non-crystalline SiO2 with 4.1 surface OH groups per square nanometer, bis(ethylcyclopentadienyl)ruthenium adsorbed on a full inhibitor layer of acetic acid (bound by AcOH + OH* → C2H3O2* + H2O; 3.4 per nm²), supercell area of 1.45 nm² by ωB97M-V//r²SCAN+rVV10 (remark: not checked against measurements; one patch of a glass that a learned potential made; the slab has a lower form) => ΔE_ads for the molecularly adsorbed state (negative = stable) -0.93 eV
process MnH(CO)2(g) + e⁻ → Mn(CO)2(g) + H⁺(g) + 2e⁻ by r²SCAN-D4//ωB97X-D3(BJ) (remark: not checked against measurements; a ground state's spin is unsure) => thermochemical reaction threshold ΔE(0 K) 15.55 eV
amorphous In-Zn oxide (In:Zn = 2:1), O atom (bonded to 4 In; 3.32 Å from the defect) at an O vacancy holding two H (charge +2; as one H on metal and a hydroxyl; the missing O was bonded to 2 In and 2 Zn; nearest metals In at 2.0 Å, Zn at 2.1 Å, In at 2.7 Å, Zn at 3.3 Å and Zn at 3.4 Å) by DFT-r2SCAN (remark: not checked against measurements; a learned potential made the glass; without the cell's charged background, about 0.2 eV higher per unit of positive charge; with the core hole its sign may differ) => initial-state chemical shift of the O 1s binding energy from its mean in the defect-free film 0.37 eV, O 1s binding energy shift in the initial-state approximation, relative to the same atom without the defect 0.01 eV
polar Pca2₁ phase of Hf0.5Zr0.5O2 with 6.25 cat.% Cd and compensating vacancies on 3.12% of O sites, zero external stress, random alloy modelled by one Hf15Zr15Cd2O62 SQS by DFT-PBEsol (remark: not checked against measurements) => ⟨ε_∞⟩ 5.28
amorphous In-Ga oxide (In:Ga = 2:1), O atom (bonded to 2 In and 1 Ga; 3.21 Å from the defect) at an O vacancy (charge 0; the missing O was bonded to 2 In and 1 Ga; nearest metals In at 1.5 Å, In at 1.8 Å, Ga at 1.9 Å, Ga at 3.5 Å and In at 3.6 Å) by LAK on r²SCAN geometries (remark: such values missed their lab check; a learned potential made the glass) => ¹⁷O NMR quadrupolar coupling parameter C_Q 4.61 MHz
Si(111) with every top Si atom bearing a single H, etch step (*Si)GeHF2 → *SiF + GeHF(g) (GeHF leaving), cell area 1.15 nm² by ωB97M-V//r²SCAN+rVV10 with a CCSD(T) cluster correction (remark: r2SCAN+rVV10 missed its lab check on barriers) => reaction barrier 1.47 eV
InGaZnO4 in P2/m, nearest-neighbor Si(Ga)–Zn(Ga) pair, cations ordered, energetically most favourable configuration at each charge by DFT-HSE06 (remark: not checked against measurements) => charge-state transition level (1+/0) referenced to the VBM 0.33 eV, pressure coefficient of the (+1/0) transition level relative to the valence band maximum -20 meV/GPa, rate of change with pressure of E_C − E_T for the (+1/0) level 43 meV/GPa
aqueous cleavage of the P-O bond of PO(OH)2-OSi(OH)3 (a cluster model of phosphosilicate glass) by water (helped by H3PO4), explicit solvation by 3 further H2O, 1 mol dm⁻³ etchant, by an associative mechanism by ωB97M-V/C-PCM//B3LYP-D4 (remark: this method missed its lab check) => ΔG‡(25 °C, largest rise from reactants or any earlier minimum) 98.7 kJ mol⁻¹, log10 of the pseudo-first-order Eyring rate constant per bond in s⁻¹ at 25 °C and 1 mol/L etchant -4.5
free pair of neutral silicon and arsenic atoms, lowest electronic state found, head-on collision, vs. center-of-mass energy by scalar-relativistic MP2 (remark: not checked against measurements) => closest-approach distance at 1 eV 1.638 angstrom, closest-approach distance at 3 eV 1.572 angstrom, closest-approach distance at 10 eV 1.426 angstrom, closest-approach distance at 30 eV 1.214 angstrom, closest-approach distance at 100 eV 0.930 angstrom, closest-approach distance at 300 eV 0.702 angstrom
gaseous CH3Cl, name: chloromethane by ωB97X-D3(BJ) => ZPE 1.037 eV, lowest normal-mode frequency (harmonic) 766 cm⁻¹, max. harmonic vib. freq. 3198 cm⁻¹
bare cubic TaN(100), distorted, reacted O2 (split into 2 × O (on Ta)), coverage 0.65 per nm² by r²SCAN on r²SCAN+rVV10 geometries (remark: the thin slab distorts; the surface is metastable, as it has a lower form; other products may be lower) => work function with the adsorbate present 4.03 eV
gaseous SnMe3(NEt2), name: (diethylamido)trimethyltin by ωB97X-D3(BJ) => Sn(center)–C(ligand) distance 2.131 angstrom, r(Sn-N) 2.039 angstrom, narrowest C–Sn–C angle 110 degrees, largest ∠C–Sn–C 111 degrees, min ∠C-Sn-N 106 degrees, largest C–Sn–N bond angle 110 degrees
In-doped wurtzite Al0.83Sc0.17N with In on 12.5% of cation sites, fully relaxed, one Al34Sc8In6N48 SQS, uniform switching through the layered hexagonal (P6_3/mmc) structure by DFT-PBEsol (remark: the same calculation in r2SCAN+rVV10 missed its lab check; real films switch at far lower fields) => forward intrinsic coercive field (maximum-slope estimate from the switching path) 19.9 MV/cm, ideal coercive field from the steepest point of the switching energy profile, backward 20.3 MV/cm
reaction Ru(acac)2* + O* → Ru(acac)* + CH3C(O)2CHC(CH3)O* on Ru(10-15), acac: acetylacetonate by r²SCAN+rVV10//rev-vdW-DF2 (remark: this method puts whole depositions too far uphill) => ΔE of reaction with adsorbates at infinite separation 0.23 eV
tetragonal (P42/nmc) Hf0.5Zr0.5O2 co-doped with 12.5 at.% La and 12.5 at.% Ta (cation basis), zero external stress, random alloy modelled by one Hf12Zr12La4Ta4O64 SQS by DFT-HSE06 (remark: the same calculation in r2SCAN+rVV10 missed its lab check; the tetragonal cell is distorted, and is tetragonal only on average) => direction-averaged clamped-strain static permittivity 28.6, lowest principal static dielectric constant at constant strain 20.2, intermediate principal static dielectric constant at constant strain 30.7, largest principal static dielectric constant at fixed strain 34.9
polar orthorhombic (Pca21) ZrO2 with Ba on 3.12% of the cation sites and compensating vacancies on 1.56% of the O sites, clamped to the polar phase's (111) plane at -1% biaxial strain, in its own lowest orientation, one quasi-random Zr31BaO63 cell by DFT-r2SCAN (remark: not checked against measurements) => total energy difference with respect to the Pca2_1 ferroelectric film 0.0 meV per formula unit